Computed values

At the DFT-PBEsol level, Ba2Y5Mg6 (I4/mmm) shows a net magnetization of 0.00 μB/atom.